With optB88-vdW//rev-vdW-DF2, we obtain for scission of surface-bound SiF(CH3)2 into surface-bound SiFCH3 and CH3 on Ir(111) (remark: not checked against measurements) a reaction energy for separately adsorbed reactants and products of -0.38 eV.
Calculations on Gd/Ta co-substituted Pca2₁ ZrO2 (Gd on 12.5% of cation sites, Ta on 12.5% of cation sites) (stress-free, one quasi-random Zr24Gd4Ta4O64 cell, lowest unconstrained path found for polarization reversal in 32 formula units) with r²SCAN+rVV10 (remark: the saddle is unconfirmed; 4f levels left out) yield a transition-state volume per cation of 34.68 Å³ and a calculated bandgap energy (at the transition state) of 4.23 eV.
With RPBE ΔSCF on r²SCAN+rVV10 geometries, we obtain for a Cl atom (in Cl2OP; bonded to P) of reacted POCl3 (split into Cl2OP (on Cu) and Cl (on Cu)) on bare Cu(111) (coverage 1.14 per nm²) (remark: its lab check passed, but had no case like this; other products may be lower) a Cl 2p3/2 binding energy (referenced to the Fermi level, calibrated to one measured line) of 199.02 eV.
Calculations on the reaction O-H* + SiMe(NMe2)3 → O-SiMe(NMe2)2* + HNMe2 (SiMe(NMe2)3 = tris(dimethylamino)(methyl)silane) on amorphous SiO2 surface with an OH density of 4.1 nm⁻² (1.45 nm² cell) with rev-vdW-DF2//r²SCAN+rVV10 (remark: not checked against measurements; one patch of a glass that a learned potential made; the slab has a lower form) yield a reaction energy with the products still adsorbed, referenced to the separated reactants of -1.39 eV, a ΔE, separated reactants → separated products of -1.20 eV and an energy of desorption of the volatile product of 0.19 eV.
Calculations on one iridium atom on an unsupported 1T-ZrS2 monolayer with two sulfur vacancies, one on each side, at the closest possible distance (where it lands, in a periodic sheet of 46 atoms) with HSE06+rVV10 on r²SCAN+rVV10 geometries (remark: the spin state depends on the k-mesh) yield an energy of the highest occupied state referenced to the atom-side vacuum level of -5.23 eV and a lowest unoccupied level relative to vacuum on the atom side of -4.86 eV.
Calculations on the (F_i–H_i) defect complex in Si (in its lowest form at each charge) with DD-r²SCAN yield a lowest principal value of the force dipole tensor at defect charge q = 0 (positive when it dilates the crystal) of 5.6 eV, a median of the three elastic dipole tensor eigenvalues for the defect with charge 0 (positive when the crystal tends to expand) of 5.6 eV and an elastic dipole tensor, max. principal value (q = 0, > 0 for expansion) of 17.0 eV.
With PBE0-D3(BJ), we obtain for gaseous MoCl2(OH)3 an electric dipole moment of 2.11 D, a HOMO energy, E_HOMO of -7.36 eV, a calculated HOMO-LUMO separation of 2.95 eV, an E_ZPVE of 114.8 kJ/mol, a S°_298 of 401 J/(mol K) and a harmonic wavenumber of the strongest infrared band of 631 1/cm.
With harmonic transition-state theory on optB88-vdW//rev-vdW-DF2, we obtain for the dissociation of adsorbed MoOBr3 into adsorbed MoBr3 and O on O-precovered Mo(110) (8.0 O atoms per nm²) (1.12 nm² cell) (remark: the same calculation in rev-vdW-DF2 missed its lab check on clean surfaces' barriers; the layer rearranges into a higher form than its reference, and a lower one may exist; the barrier may be far too high, as the top wasn't joined to the reactant; no saddle, as the path falls straight to the products; may be too fast, as any rise to the separated fragments isn't counted) a base-10 logarithm of the forward reaction rate constant in s⁻¹ at 200 °C of 6.2, a base-10 logarithm of the forward reaction rate constant in s⁻¹ at 300 °C of 7.2 and a base-10 logarithm of the forward reaction rate constant in s⁻¹ at 400 °C of 7.9.
With DFT-LDA, we obtain for Al-doped polar orthorhombic (Pca2_1) Hf0.5Zr0.5O2 with Al on 6.25% of cation sites, compensating vacancies on 1.56% and uncompensated vacancies on 1.56% of the O sites (stress-free, one quasi-random Hf15Zr15Al2O62 cell, uniform polarization reversal with oxygen crossing the cation planes, through Pbcm) (remark: the same calculation in r2SCAN+rVV10 missed its lab check; real films switch at far lower fields) an intrinsic coercive field from the maximum slope of the switching path, forward of 17.6 MV/cm and an intrinsic Ec from the steepest slope of the path (backward) of 15.4 MV/cm.
Calculations on the Ga_P defect in InP (net spin 2 μB at charge +2 and 3 μB at charge +1) with DD-r²SCAN (remark: one charge is never the lowest (negative U); the same atoms are lower as another defect; the spin is unsure) yield a (2+/+) defect level above the top of the valence band of 0.00 eV and a (2+/+) defect level below the bottom of the conduction band of 1.47 eV.
Calculations on AgTaO3 in the hexagonal 4H structure (stress-free) with r²SCAN+rVV10 (remark: not checked against measurements; the 4H hexagonal cell's phonons weren't tested) yield a total energy with respect to the perovskite phase of 589.6 meV per formula unit.
With r²SCAN ΔSCF on r²SCAN+rVV10 geometries, we obtain for an N atom (bonded to C and W) of intact adsorbed W(NtBu)2(NMe2)2 on pristine α-Al2O3(0001) (coverage 0.73 per nm²) (remark: not checked against measurements; less sure, as electrons probably drifted into a level that the hole pulls down) a core-level N 1s binding-energy shift (relative to N bonded to C and W in gaseous W(NtBu)2(NMe2)2) of 1.33 eV and a final-state (screening) part of the N 1s shift (relative to N bonded to C and W in gaseous W(NtBu)2(NMe2)2) of -0.99 eV.
With r²SCAN+rVV10, we obtain for the band of the bend of NH bonded to two Si (mixed with the antisymmetric Si-N stretch of NH bonded to two Si; 4 modes per cell) on a-Si2N2O with NH2, OH and NH surface densities of 1.7, 3.4 and 3.4 nm⁻² (1.2 nm² cell) (remark: such values missed their lab check in r2SCAN+rVV10; one small patch, and a learned potential made the glass) a lowest harmonic normal-mode frequency within the band of 1118 1/cm and a harmonic vibrational frequency of the band's highest mode of 1173 1/cm.
With HSE06 ΔSCF on r²SCAN+rVV10 geometries, we obtain for a C atom (in C8H10O2Ru; bonded to 3 C and Ru; one of 2 alike) of the adsorbed product of the step Ru(dmbd)(CO)3 → Ru(dmbd)(CO)2* + CO (dmbd = 2,3-dimethylbutadiene) on β-Si3N4(0001) (6.0 NH2/nm², 6.0 NH/nm²) (coverage 0.67 per nm²) (remark: not checked against measurements; the product may have lower forms) a core-level C 1s binding-energy shift (relative to C bonded to 3 C and Ru in gaseous Ru(dmbd)(CO)3) of -2.05 eV.
With r²SCAN ΔSCF on HSE06 geometries, we obtain for a Si atom (bonded to 4 Si at 2.34 to 2.37 Å; 7.0 Å into the Si from the interface) in a stack of Si3N4 on Si(111) (remark: atoms' shifts narrowly missed their lab check; one small model of the interface; the frozen core made Si's shifts 12% too large in test molecules) a Si 2p core-electron binding energy shift (ΔCEBE), with the average inside the silicon set to zero of 0.00 eV.
Calculations on In on Zn's site at the I1 stacking fault on (0001) in ZnO [P63mc] (charge +1) with DFT (r2SCAN) yield a Bader charge of In at the site nearest the fault plane of 1.83 e, a nearest-neighbor distance of In on the site nearest the fault plane of 2.056 Å, a Bader charge of In far from the fault of 1.84 e and a nearest-neighbor distance of In far from the fault of 2.056 Å.
With BEEF-vdW + harmonic transition-state theory on rescaled rev-vdW-DF2 geometries and vibrations, we obtain for O out-diffusion at the Al/Sc-terminated Al3Sc(111) surface (the most weakly bound atom of an adsorbed layer of 4.6 O atoms/nm² (4 per cell), with the others left on the surface, from its most stable site 2.15 to 4.3 Å deep to that up to 2.15 Å deep) (remark: not checked against measurements; a lower route may have been missed) a decadic logarithm of the 200 °C rate coefficient in s⁻¹ of 9.7, a decadic logarithm of the 300 °C rate coefficient in s⁻¹ of 10.3 and a decadic logarithm of the 400 °C rate coefficient in s⁻¹ of 10.7.
With ωB97M-V//PBE0-D3(BJ), we obtain for the gas-phase reaction AlH2(CH3O) → AlH3 + HCHO (remark: this method missed its lab check on main-group barriers; the saddle lies below the separated products) an enthalpy barrier at 298 K for one step of 183.4 kJ/mol.
Calculations on B on Sc's site in ScAl7N8 [Cm] (an ordered alloy) with DFT (r2SCAN) (remark: this charge state isn't settled) yield a Q_Bader(B), q = +2 of 2.24 e.
With DFT (PBEsol), we obtain for Tb-substituted polar orthorhombic ZrO2 with Tb on 6.25% of cation sites and 1.56% of the O sites vacant to compensate it (stress-free, one quasi-random Zr30Tb2O63 cell, single domain, axis 1 the long one and 3 along the polarization as counted from fluorite) (remark: not checked against measurements) an elastic tensor component C44 of 71 GPa, an elastic tensor component C55 of 73 GPa and an elastic tensor component C66 of 106 GPa.
Calculations on the gas-phase reaction PH2(OMe) → PH3 + HCHO with transition-state theory on ωB97M-V//PBE0-D3(BJ) (remark: not checked against measurements) yield a base-10 logarithm of the high-pressure limiting rate constant (in s⁻¹) at 200 °C of -22.5, a base-10 logarithm of the high-pressure limiting rate constant (in s⁻¹) at 300 °C of -16.3 and a base-10 logarithm of the high-pressure limiting rate constant (in s⁻¹) at 400 °C of -11.9.
With PBE0-D3(BJ)//ωB97X-D3(BJ), we obtain for the TaBr3 + Cl⁻ channel of DEA to gaseous TaClBr3 (remark: not checked against measurements; a ground state's spin is unsure) a thermochemical reaction threshold ΔE(0 K) of 0.96 eV.
Calculations on inward diffusion of O at the Ru/Si-terminated CsCl-type RuSi(110) surface (the most weakly bound atom of an adsorbed layer of 5.5 O atoms/nm² (4 per cell), with the others left on the surface, from its most stable site on the surface to that 2.15 to 4.3 Å deep) with RPBE + harmonic transition-state theory on rescaled rev-vdW-DF2 geometries and vibrations (remark: not checked against measurements; the layer reconstructs the surface, and other reconstructions may be lower) yield a decadic logarithm of the 200 °C rate coefficient in s⁻¹ of -28.0, a decadic logarithm of the 300 °C rate coefficient in s⁻¹ of -20.9 and a decadic logarithm of the 400 °C rate coefficient in s⁻¹ of -15.9.
With DFT (r2SCAN), we obtain for orthorhombic Cu7Cd4As [No. 58] (r2SCAN structure, axes c < a < b) an a-axis ρ₀λ figure of merit in the constant-mean-free-path approximation of 18.9 ×10⁻¹⁶ Ω m², a ρ₀λ product along b (constant mean free path approximation) of 15.9 ×10⁻¹⁶ Ω m², a ρλ along the c axis at constant λ of 17.1 ×10⁻¹⁶ Ω m² and a ρ·λ (constant-MFP model, with ρ taken as 3/Tr σ) of 17.2 ×10⁻¹⁶ Ω m².
With r²SCAN-D4//PBE0-D3(BJ), we obtain for the gas-phase reaction Ti(NH2)(NMe2)3 → Ti(NMe2)3 + NH2 (remark: not checked against measurements) a BDE_298 of 374.7 kJ/mol.
With optB88-vdW on rev-vdW-DF2 geometries, we obtain for an ordered monolayer of the phosphonic acid C6H7O3P (R-PO(OH)2 → RPO3* + H2, R = phenyl) on bare Co(0001) (4.76 molecules per nm², 2 per cell) (remark: not checked against measurements) a monolayer formation energy per molecule from the uncoated substrate and the vapor (negative values favorable) of -2.15 eV.
Calculations on gaseous SbBr2 (name: antimony dibromide) with binary-encounter-Bethe (BEB) theory on Hartree-Fock orbitals with an ωB97M-V threshold (remark: not checked against measurements) yield a Maxwellian EII rate coefficient at kT_e = 2 eV of 5.8e-16 m³/s, a Maxwellian EII rate coefficient at kT_e = 3 eV of 4.1e-15 m³/s, a Maxwellian EII rate coefficient at kT_e = 5 eV of 2.4e-14 m³/s and a Maxwellian EII rate coefficient at kT_e = 10 eV of 1.1e-13 m³/s.
Calculations on gaseous Zn2Cl4 in the saturated vapor over solid ZnCl2 (framework structure, space group P21/c, 12 formula units per primitive cell) with r²SCAN+rVV10//rev-vdW-DF2 (remark: the same calculation in rev-vdW-DF2 missed its lab check on differences between like compounds; melting and decomposition are ignored) yield a vapour-phase mole fraction at the temperature where the vapour pressure reaches 1 Torr of 0.015.
With CCSD(T)//ωB97X-D3(BJ), we obtain for gaseous SF6 (name: sulfur hexafluoride) an electron affinity (adiabatic) of 1.05 eV.
With transition-state theory on rev-vdW-DF2//r²SCAN+rVV10, we obtain for the reaction Hf(NEtMe)4 → Hf(NEtMe)3* + NEtMe* (Hf(NEtMe)4 = tetrakis(ethylmethylamido)hafnium) at a full inhibitor layer of aniline (bound by aniline → C6H6N* + ½ H2; 1.9 per nm²) on bare Ru(0001) (1.57 nm² cell, gas at 10 Pa) (remark: not checked against measurements; the product can fall back, so it assumes a further step that takes 1 s; with estimated vibrations) a log10 of the net rate per site in s⁻¹ at 150 °C, ignoring competing reactions of -15.0, a log10 of the net rate per site in s⁻¹ at 250 °C, ignoring competing reactions of -13.4 and a log10 of the net rate per site in s⁻¹ at 350 °C, ignoring competing reactions of -13.1.
Calculations on an isolated Be⁰–Be⁰ atom pair (lowest electronic state found, relative to the separate atoms) with scalar-relativistic r²SCAN (remark: not checked against measurements) yield an interaction energy at a separation of 0.05 Å of 3514.9 eV, an interaction energy at a separation of 0.07 Å of 2279.6 eV, an interaction energy at a separation of 0.1 Å of 1401.8 eV, an interaction energy at a separation of 0.125 Å of 1018.2 eV, an interaction energy at a separation of 0.15 Å of 775.6 eV and an interaction energy at a separation of 0.2 Å of 489.7 eV.
With DFT (r2SCAN), we obtain for interstitial O in amorphous In-Ga-Zn oxide (In:Ga:Zn = 5:1:6) (at a site where it rests at charge 0 as a peroxide ion, with O bonded to In at 2.17 Å, Zn at 2.21 Å, In at 2.55 Å, and O bonded to In at 2.13 Å, In at 2.38 Å, In at 2.41 Å, Fermi level at the conduction band minimum, against ½O2) (remark: a learned potential made the glass; not checked against measurements, and a related check on crystals missed; one site in one model; in a larger cell the conduction band may take its electrons) an E^f (q = -2) of -0.47 eV.